First-principles data

| crystal | system | functional | remark | square root of the second central moment of the full EPR spectrum due to In, Ga and H hyperfine interactions [mT] | standard deviation of the complete electron paramagnetic resonance line shape from hyperfine coupling to all indium, gallium and hydrogen nuclei but the single largest contributor [mT] | fractional spin participation ratio in a supercell of approximately 170 atoms |
|---|---|---|---|---|---|---|
| amorphous InGaZnO4 quenched at 3 K/ps | interstitial H (charge 0; as H on metal; nearest metals Zn at 1.8 Å, Ga at 2.7 Å, Zn at 2.8 Å, Ga at 3.1 Å and Ga at 3.2 Å) | LAK on r2SCAN geometries | not checked against measurements; a learned potential made the glass; this form is never the stable one in HSE06 | 20.9 | 3.1 | 0.025 |